At the DFT (r2SCAN) level, B₂Ir₃Y (space group #191) shows a mean Bader atomic volume of yttrium of 13.6 Å^3, a mean Bader atomic volume of iridium of 17.5 Å^3 and a mean Bader atomic volume of boron of 7.0 Å^3.

At the DFT (r2SCAN) level, YScZr2 (space group Amm2) shows a mean Bader atomic volume of yttrium of 20.4 Å^3, a mean Bader atomic volume of scandium of 16.0 Å^3 and a mean Bader atomic volume of zirconium of 33.4 Å^3.

According to r²SCAN+rVV10, InScTe₃ (space group #36) has a mean Bader atomic volume of scandium of 12.0 Å^3, a mean Bader atomic volume of indium of 23.6 Å^3 and a mean Bader atomic volume of tellurium of 43.2 Å^3.

According to DFT (r2SCAN), FeRh₅Ti₄ (space group #123) has a mean Bader atomic volume of titanium of 9.4 Å^3, a mean Bader atomic volume of iron of 11.1 Å^3 and a mean Bader atomic volume of rhodium of 19.2 Å^3.

According to r²SCAN+rVV10, Ba₂MgTe₅Y (space group #36) has a mean Bader atomic volume of barium of 28.4 Å^3, a mean Bader atomic volume of yttrium of 16.7 Å^3, a mean Bader atomic volume of magnesium of 7.4 Å^3 and a mean Bader atomic volume of tellurium of 47.8 Å^3.

At the r²SCAN+rVV10 level, CuGaMnTe₄ (space group #91) shows a mean Bader atomic volume of copper of 16.8 Å^3, a mean Bader atomic volume of manganese of 12.4 Å^3, a mean Bader atomic volume of gallium of 14.7 Å^3 and a mean Bader atomic volume of tellurium of 33.8 Å^3.

According to DFT (r2SCAN), Cu₂Ti (space group #139) has a mean Bader atomic volume of titanium of 10.4 Å^3 and a mean Bader atomic volume of copper of 14.6 Å^3.

According to DFT (r2SCAN), Ba3CaSn2 (space group Ibam) has a mean Bader atomic volume of barium of 35.5 Å^3, a mean Bader atomic volume of calcium of 17.6 Å^3 and a mean Bader atomic volume of tin of 66.8 Å^3.

According to r²SCAN+rVV10, BiSe2 (space group C2/m) has a mean Bader atomic volume of bismuth of 24.3 Å^3 and a mean Bader atomic volume of selenium of 29.6 Å^3.

At the DFT (r2SCAN) level, Y2Pd12Sn7 (space group P-3) shows a mean Bader atomic volume of yttrium of 16.8 Å^3, a mean Bader atomic volume of palladium of 19.6 Å^3 and a mean Bader atomic volume of tin of 18.9 Å^3.

According to r²SCAN+rVV10, Ag2TaBr8 (space group P2/m) has a mean Bader atomic volume of silver of 19.1 Å^3, a mean Bader atomic volume of tantalum of 12.2 Å^3 and a mean Bader atomic volume of bromine of 33.4 Å^3.

According to r²SCAN+rVV10, C₆H₁₂Cl₂HgN₄O₃ (space group #2) has a mean Bader atomic volume of mercury of 21.1 Å^3, a mean Bader atomic volume of carbon of 6.3 Å^3, a mean Bader atomic volume of oxygen of 16.2 Å^3, a mean Bader atomic volume of nitrogen of 14.5 Å^3, a mean Bader atomic volume of hydrogen of 4.4 Å^3 and a mean Bader atomic volume of chlorine of 32.5 Å^3.